Computed values

When interstitial B in MgCdO2 (R-3m) is calculated with DFT (r2SCAN), the effective volume of one added boron atom is 23.5 Å³ and the net spin moment change of the simulation cell after inserting one boron atom is 0.00 μ_B.